First-principles data

PBEsol ΔSCF on r²SCAN+rVV10 geometries predicts that a Zr atom (in C2H6NZr; bonded to N, and to 4 O of the surface) of the adsorbed product of the step O-H* + (O)2Zr(NMe2)2* → (O)3Zr(NMe2)* + HNMe2 (earlier: Zr(NMe2)4 binds at O-H and loses NMe2 as HNMe2, then the grafted group loses NMe2 as HNMe2 to another O-H) on hydroxylated monoclinic ZrO2(-111), with 4.5 bridging OH per nm² (coverage 0.75 per nm²) (remark: its lab check passed, but had no case like this; the product may have lower forms; less sure for a transition metal in a compound) has a Zr 3d5/2 chemical shift referenced to the substrate's own Zr 3d5/2 line of -1.05 eV.